1. VTlK₂Se₄ in I4̄2m, tetragonal, (001) face, 15.3 Å thick layer: PBEsol electron affinity 4.44 eV